Simulation summary

Calculations on F4 Sn1 Zn1 [Pnna] with DFT (r2SCAN) yield a theoretical Eg of 3.41 eV.